Computed values

compound	space group	theory	result
platinum (100) on a titanium (10-11) substrate, coincidence cell 3	-	r2SCAN+rVV10	interface separation energy 6.84 J/m^2; minimum interfacial distance 2.46 Å; work function difference (Pt minus Ti) 1.78 eV
Ir2Si (100) on a tin monosulfide (100) substrate	-	r2SCAN+rVV10	minimum interfacial distance 2.29 Å; interface dipole potential step ΔV 0.989 eV
orthorhombic V2SiO4	Imma, No. 74	r2SCAN	calculated density 4.56 g/cm3; energy relative to competing phases 25 meV/atom; atomization energy per atom 6.22 eV atom⁻¹
AlGaAs2 (100) [zincblende (110)] on a zinc aluminum telluride (100) substrate	-	r2SCAN+rVV10	interface separation energy 0.302 J/m^2; minimum interfacial distance 2.59 Å; interface dipole potential step ΔV -0.126 eV